DFT-LDA run on monoclinic Cu2Ga2MgS5 (Cm, monoclinic) finished: calculated energy band gap = 0.31 eV
HSE06+D3(BJ) run on beta-white elemental phosphorus, under an applied pressure of 1 GPa finished: calculated energy band gap = 2.86 eV [measured: P (fibrous red phosphorus, P-1) at ambient pressure: band gap = 1.9 eV]
DFT (PBEsol) run on GaSb4P2As3 (I-4m2) (remark: without LO-TO splitting) finished: top zone-centre optical mode = 332 cm-1
HSE06 hybrid DFT run on monoclinic Br2I2In2KNa (P2/m, monoclinic) finished: average distance between I and its 6 nearest neighbours = 3.388 Å, average distance between Br and its 6 nearest neighbours = 3.385 Å
DFT-LDA run on trigonal Ba2F6Zn (P-3m1, trigonal), uniaxial strain ∥ [0001]: -1.5% finished: energy difference ΔE with respect to the unstrained lattice = 1.065 meV per atom, stress along the uniaxial loading direction (positive for tension) = -1.720 GPa
r2SCAN meta-GGA run on trigonal Cl6CsGeTl (P312, trigonal) finished: lowest zone-center optical phonon frequency (negative if imaginary) = -34.14 cm-1, mean high-frequency relative permittivity = 3.026, mean long-wavelength refractive index = 1.740
DD-r2SCANH run on Na3TaSSe3 (R3m) finished: calculated min. direct gap = 5.847 eV
r2SCAN meta-GGA run on cubic InO6Sr2Ta (Fm-3m, cubic), in the Sr2FeTaO6 lattice finished: lowest zone-center optical phonon frequency (negative if imaginary) = -203.9 cm-1